Simulation summary

With DFT (LDA), we obtain for cubic NbRu2Zn (space group Fm-3m, #225) a near-Fermi-level density of states (DOS, window half-width ≈ 0.2 eV) of 0.896 states/eV per atom and a Fermi-surface average of v_F of 3.495 10⁵ m/s.

Calculations on hexagonal Hf3RhNi2Al3 (space group P-62m, #189) with DFT (PBEsol) yield a near-Fermi-level density of states (DOS, window half-width ≈ 0.2 eV) of 0.560 states/eV per atom, a Voigt–Reuss–Hill shear modulus of 63.22 GPa, a Hill Young's modulus E_H of 167.5 GPa, an elastic stiffness coefficient c11 of 242.5 GPa, an elastic stiffness coefficient c12 of 94.73 GPa and an elastic stiffness coefficient c13 of 145.0 GPa.

With MS-PBEl, we obtain for triclinic SnTiS2Se2 (space group P-1, #2) a near-Fermi-level density of states (DOS, window half-width ≈ 0.2 eV) of 0.213 states/eV per atom.

Calculations on Ti5WMn4 (space group P4/mmm) (at 16 GPa) with optB88-vdW yield a near-Fermi-level density of states (DOS, window half-width ≈ 0.2 eV) of 1.010 states/eV per atom.

Calculations on MnPt3Ni4 (space group P4/mmm) (-1% biaxial strain in the (001) plane) with hybrid DFT (HSE06) (remark: not the ground state) yield a near-Fermi-level density of states (DOS, window half-width ≈ 0.2 eV) of 0.357 states/eV per atom, a spin polarisation in the vicinity of the Fermi level of -38.68 % and a largest single-site spin moment (m_max) of 3.928 Bohr magnetons.

With AM05, we obtain for tetragonal ScSbS (space group P4/nmm, #129) (+4.5% uniaxial strain along [001], other dimensions held) a near-Fermi-level density of states (DOS, window half-width ≈ 0.2 eV) of 0.139 states/eV per atom.

Calculations on orthorhombic Cu2Te (space group Cmcm, #63) (-2% biaxial strain in the (010) plane) with DFT (LDA) yield a near-Fermi-level density of states (DOS, window half-width ≈ 0.2 eV) of 0.447 states/eV per atom.

Calculations on hexagonal PtPd5 (space group P-62m, #189) with DFT (LDA) yield a near-Fermi-level density of states (DOS, window half-width ≈ 0.2 eV) of 2.222 states/eV per atom.

Calculations on TiRhCoPb (space group F-43m) with revTPSS (remark: not the ground state) yield a near-Fermi-level density of states (DOS, window half-width ≈ 0.2 eV) of 0.311 states/eV per atom, a Fermi-surface average of v_F of 2.355 10⁵ m/s, a spin polarisation in the vicinity of the Fermi level of 57.08 % and a largest single-site spin moment (m_max) of 1.459 Bohr magnetons.

With optB86b-vdW, we obtain for orthorhombic FeSnSi2 (space group Cmcm, #63) a near-Fermi-level density of states (DOS, window half-width ≈ 0.2 eV) of 0.443 states/eV per atom.

With MS0, we obtain for monoclinic Ga2As2Se3Te3 (space group P2/m, #10) (+1% uniaxial strain along [010], other dimensions held) a near-Fermi-level density of states (DOS, window half-width ≈ 0.2 eV) of 0.340 states/eV per atom.

Calculations on rhombohedral BaCuZn2 (space group R-3m, #166) with DFT (LDA) yield a near-Fermi-level density of states (DOS, window half-width ≈ 0.2 eV) of 0.673 states/eV per atom and a Fermi-surface average of v_F of 5.055 10⁵ m/s.

With LAK, we obtain for tetragonal CoCuAl (space group I4mm, #107) (-1.5% uniaxial strain along [100]) a near-Fermi-level density of states (DOS, window half-width ≈ 0.2 eV) of 0.448 states/eV per atom and a Fermi-surface average of v_F of 4.280 10⁵ m/s.

With DFT (PBEsol), we obtain for monoclinic Ni2Cu3Ag3Al2 (space group Pm, #6) a near-Fermi-level density of states (DOS, window half-width ≈ 0.2 eV) of 0.552 states/eV per atom, a spin polarisation in the vicinity of the Fermi level of -11.33 % and a largest single-site spin moment (m_max) of 0.152 Bohr magnetons.

Calculations on MoN (space group P63/mmc) (+2.4% uniaxial strain along [1-100], other dimensions held) with DFT (r2SCAN) yield a near-Fermi-level density of states (DOS, window half-width ≈ 0.2 eV) of 0.375 states/eV per atom and an applied uniaxial stress (σ > 0 for tension) of 14.12 GPa.

Calculations on rhombohedral YPdAu4 (space group R3m, #160) with HISS yield a near-Fermi-level density of states (DOS, window half-width ≈ 0.2 eV) of 0.412 states/eV per atom.

With DFT (PBEsol), we obtain for hexagonal Hf6RhPb2 (space group P-62m, #189) a near-Fermi-level density of states (DOS, window half-width ≈ 0.2 eV) of 0.817 states/eV per atom.

Calculations on Co5Cu2 (space group Immm) with DFT (PBEsol) yield a near-Fermi-level density of states (DOS, window half-width ≈ 0.2 eV) of 1.056 states/eV per atom, a spin polarisation in the vicinity of the Fermi level of -70.67 % and a largest single-site spin moment (m_max) of 1.640 Bohr magnetons.

Calculations on SrMg2Au2Pb2 (space group R-3m) (on the lattice of SrMg2Au2Sn2) with optB88-vdW yield a near-Fermi-level density of states (DOS, window half-width ≈ 0.2 eV) of 0.308 states/eV per atom.

With rev-vdW-DF2, we obtain for hexagonal SiTe (space group P63mc, #186) a near-Fermi-level density of states (DOS, window half-width ≈ 0.2 eV) of 0.358 states/eV per atom, a Fermi-surface average of v_F of 2.850 10⁵ m/s and a total-energy difference E − E_Cmc21 of 394.6 meV/atom.

Calculations on orthorhombic TaRh5 (space group Cmmm, #65) with r2SCAN+D3(BJ)-ATM yield a near-Fermi-level density of states (DOS, window half-width ≈ 0.2 eV) of 0.740 states/eV per atom.

With DFT (PBEsol), we obtain for tetragonal WMo2Pt2 (space group I4mm, #107) (on the lattice of WMo2Co2) a near-Fermi-level density of states (DOS, window half-width ≈ 0.2 eV) of 0.515 states/eV per atom.

Calculations on hexagonal Ti2S (space group P63/mmc, #194) (on the lattice of Hf2S) with hybrid DFT (HSE06) yield a near-Fermi-level density of states (DOS, window half-width ≈ 0.2 eV) of 0.580 states/eV per atom.

Calculations on beta-Nb2C (+3.38% shear strain between [11-20] and [1-100]) with DFT (LDA) yield a near-Fermi-level density of states (DOS, window half-width ≈ 0.2 eV) of 0.455 states/eV per atom.

With DFT (PBEsol), we obtain for rhombohedral Zr5N4 (space group R-3m, #166) a near-Fermi-level density of states (DOS, window half-width ≈ 0.2 eV) of 0.511 states/eV per atom.

With AM05, we obtain for trigonal Ga4NP2Sb (space group P3m1, #156) a near-Fermi-level density of states (DOS, window half-width ≈ 0.2 eV) of 0.119 states/eV per atom.

With hybrid DFT (HSE06), we obtain for rhombohedral GaB4As3P2 (space group R3m, #160) a near-Fermi-level density of states (DOS, window half-width ≈ 0.2 eV) of 0.064 states/eV per atom.

With hybrid DFT (HSE06), we obtain for rhombohedral TaTiCo3Cu (space group R3m, #160) (+2.4% uniaxial strain along [0001], other dimensions held) a near-Fermi-level density of states (DOS, window half-width ≈ 0.2 eV) of 0.612 states/eV per atom, a strain energy per atom of 8.766 meV/atom and an applied uniaxial stress (σ > 0 for tension) of 9.001 GPa.

Calculations on Ag2AuSn4 (space group C2/m) with optB88-vdW yield a near-Fermi-level density of states (DOS, window half-width ≈ 0.2 eV) of 0.435 states/eV per atom.

Calculations on orthorhombic Ga4N2AsSb (space group Pmm2, #25) with rev-vdW-DF2 yield a near-Fermi-level density of states (DOS, window half-width ≈ 0.2 eV) of 0.193 states/eV per atom.

Calculations on tetragonal Pd5ZnSb (space group P4/mmm, #123) with hybrid DFT (HSE06) (remark: doubtful) yield a near-Fermi-level density of states (DOS, window half-width ≈ 0.2 eV) of 0.243 states/eV per atom.

Calculations on monoclinic Mo2GeSe6 (space group C2/m, #12) (on the lattice of Mo2PtSe6) with TASK yield a near-Fermi-level density of states (DOS, window half-width ≈ 0.2 eV) of 0.235 states/eV per atom.